1. orthorhombic BaScAuS3 in Cmcm: r²SCAN mean atomic volume 22.9 Å³/atom